Q: What does PBE0-D3(BJ)//ωB97X-D3(BJ) give for gaseous AlCl(NEt2) (name: chloro(diethylamido)aluminium) (remark: not checked against measurements)?
A: The vertical ionization energy is 7.83 eV, the adiabatic ionization energy is 6.47 eV, the vertical electron affinity is 1.05 eV, the adiabatic electron affinity is 1.65 eV and the anion vertical detachment energy is 2.10 eV.

Task: estimate the r2SCAN ΔSCF result for Pt on Hf's site in HfZrO4 (space group Pc) (polar orthorhombic phase, Hf and Zr in alternate (001) planes, charge 0, atom: Pt with 6 O at 2.00 to 2.11 Å, part of the defect) (remark: such values missed their lab check, which had only other elements).
Answer: core-level Pt 4f binding-energy shift (relative to Pt on Hf's site at charge -2) 2.38 eV, initial-state part of the Pt 4f shift (relative to Pt on Hf's site at charge -2) 2.65 eV and final-state (screening) part of the Pt 4f shift (relative to Pt on Hf's site at charge -2) -0.27 eV

Task: estimate the optB88-vdW//r2SCAN+rVV10 result for the reaction [CH3S]* + MoCl5 → Cl* + [CH3S]MoCl4* at a full inhibitor layer of methanethiol (bound by MeSH → CH3S* + ½ H2; 6.2 per nm²), less one molecule per cell, on clean (100) surface of TiN (cell footprint 1.78 nm²) (remark: not checked against measurements; in the adsorbed product the ligand only bridges to the surface).
Answer: reaction energy (from the separated reactants to the adsorbed products) -2.08 eV

Q: What does ωB97X-D3(BJ) give for gaseous Al(iPr)Cl⁺ (singlet, cation of: chloro(isopropyl)aluminium)?
A: The zero-point energy is 2.604 eV.